hydroxylated α-cristobalite SiO2(101) with 4.9 single silanols per nm², reaction O-H* + SiPh(OMe)3 → O-SiPh(OMe)2* + MeOH (first ligand exchange), in-plane supercell area 1.63 nm² by ωB97M-V//r²SCAN+rVV10 (remark: r2SCAN+rVV10 missed its lab check on barriers; a higher saddle may lie on the way) -> activation barrier (from the adsorbed state) 1.34 eV, transition-state energy (relative to the separated reactants) 0.13 eV, reverse barrier (from the adsorbed products) 1.21 eV, overall barrier (largest rise from any state to a later one, desorption included) 1.34 eV